DFT results

## SnWS4, sheet
DFT-PBEsol results
DOS within ~0.2 eV of EF: 0.285 states/eV per atom

## CdMnTi2O6 (R3)
PBE+U results
maximum site-projected spin moment: 4.618 Bohr magnetons

## TaScO4 (P2_1, monoclinic), +4.5% biaxial strain in the (100) plane, other dimensions held
DFT-PBEsol results
mean nearest-neighbor separation: 2.029 angstrom
shortest Ta nearest-neighbour distance: 1.957 angstrom
distance from tantalum to the furthest atom in its first coordination sphere: 2.343 angstrom

## VCaLi2F8 (I-4, tetragonal)
PBE+U results
E_f: -3.35 eV/atom

## zinc-blende ZnO
DFT-PBEsol results
Hill-averaged shear modulus GH: 39.56 GPa
Hill Young's modulus EH: 108.8 GPa
elastic constant C11: 170.6 GPa
elastic constant C12: 132.5 GPa
elastic constant C44: 64.16 GPa
experiment: ZnO (P63mc): shear modulus 44.2 GPa, Young's modulus 123 GPa

## NbZr2N3 (Immm, orthorhombic), +2.4% biaxial strain in the (001) plane
PET-MAD-S 1.6 (machine-learned potential) results
average volume per atom: 12.0 Å³ per atom

## Ti2SiGe (C2/m, monoclinic)
DFT-r2SCAN results
average volume per atom: 15.2 Å³ per atom

## SnSi3Ge4 (P3m1), -0.5% biaxial strain in the (11-20) plane
DFT-PBEsol results
ε⊥ (normal to the (11-20) plane): 0.286 %